First-principles data

Within r2SCAN, the (011) surface of ScAlTiO5 in Amm2 is found to have a surface energy of 1.06 J/m2.

YNiAs(0001) in P6_3/mmc (no spin) was studied in PBEsol, where its surface energy equals 1.77 J/m2.